formula & system & method & remark & quadrupole coupling C_Q of ¹⁷O [MHz] \\
\hline
amorphous InGaZnO$_{4}$ & O atom (bonded to 4 Zn; 3.01 Å from the defect) at an O vacancy (charge +2; the missing O was bonded to 3 In and 1 Zn; nearest metals In at 2.2 Å, In at 2.4 Å, Zn at 2.5 Å, In at 2.5 Å and Zn at 3.1 Å) & LAK on r²SCAN geometries & such values missed their lab check; a learned potential made the glass & 3.04 \\